| formula | symmetry | case | functional | result |
|---|---|---|---|---|
| orthorhombic CoVGe | Pnma, orthorhombic | (001) biaxial strain, ε = -2.4% | MACE-MPA-0 (machine-learned potential) | volume per atom 12.6 A^3/atom |
| monoclinic ZnPb₃SSe₃ | Cm, monoclinic | - | DFT-PBEsol | Debye temperature (elastic) 154.3 K; hole effective mass (harmonic mean over directions) 0.314 m0 |